First-principles data

ωB97X-D3(BJ) predicts that the gas-phase oxidative addition Ru(cod)(CO)2 + CH3OH → RuH(CH3O)(cod)(CO)2 (cod: 1,5-cyclooctadiene) has a Hirshfeld charge on Ru in the product of 0.33 e.